With r2SCAN, we obtain for YCo2Sb2 [P4/nmm] a Sb 5p orbital occupancy per atom of 3.6 and a mean energy of the filled antimony 5p states measured from the Fermi level of -4.10 eV.
Calculations on orthorhombic Sm3Mn4Sn4 [Immm, No. 71] with r2SCAN yield a Sm 5d orbital occupancy per atom of 2.3, a mean energy of the filled samarium 5d states measured from the Fermi level of -2.18 eV, a Mn 3d orbital occupancy per atom of 5.5, a mean energy of the filled manganese 3d states measured from the Fermi level of -3.30 eV, a Sn 5s orbital occupancy per atom of 1.4 and a mean energy of the filled tin 5s states measured from the Fermi level of -7.96 eV.
With r2SCAN, we obtain for monoclinic K4RuO5 [C2, No. 5] a K 3p orbital occupancy per atom of 5.9, a K 3p-band center vs. VBM (occupied states) of -13.31 eV, a Ru 4d orbital occupancy per atom of 5.4, a Ru 4d-band center vs. VBM (occupied states) of -5.03 eV, an O 2p orbital occupancy per atom of 5.0 and an O 2p-band center vs. VBM (occupied states) of -2.68 eV.
With r2SCAN, we obtain for orthorhombic FeNiGaAl [Pmmm, No. 47] a Fe 3d orbital occupancy per atom of 7.0, a mean energy of the filled iron 3d states measured from the Fermi level of -1.86 eV, a Ni 3d orbital occupancy per atom of 9.0, a mean energy of the filled nickel 3d states measured from the Fermi level of -1.94 eV, a Ga 4s orbital occupancy per atom of 1.1 and a mean energy of the filled gallium 4s states measured from the Fermi level of -7.49 eV.